DFT results

- triclinic La2Ru2Ga3 in No. 2: r²SCAN mean imaginary part of the interband dielectric function from 800 to 2500 nm 38
- monoclinic TlBiGeS3 in No. 11: r2SCAN+rVV10 occupation n_4s per Ge atom 1.6, Ge 4s-band center vs. VBM (occupied states) -7.44 eV, occupation n_4p per Ge atom 2.1, occupation n_3p per S atom 4.6, S 3p-band center vs. VBM (occupied states) -2.90 eV